{"compound": "SiCl₂N(C(CH₃)(NCH(CH₃)₂))(CH(CH₃)₂) adsorbate on the Co/Si-terminated CoSi(100) slab", "method": "rev-vdW-DF2", "shortest bond from adsorbate N to surface Co [Å]": 1.98, "shortest bond from adsorbate N to surface Si [Å]": 2.08, "shortest bond from adsorbate Si to surface Co [Å]": 2.16, "shortest bond from adsorbate Si to surface Si [Å]": 2.75, "longest C-C bond length within the adsorbate [Å]": 1.53, "longest C-N bond length within the adsorbate [Å]": 1.55}